Simulation summary

| Formula | Symmetry | Theory | Remark | Formation energy referenced to the P1 phases of Ag2Al2STe3 and Au2Al2STe3 [meV per atom] |
|---|---|---|---|---|
| Ag3Al4AuS2Te6 | P1 | HSE | doubtful: it includes the strain energy of another functional's geometry | -0.002 |